First-principles data

When orthorhombic AgSi2As3 [Imm2] is calculated with r²SCAN, the magnetic moment per atom is 0.00 Bohr magnetons per atom.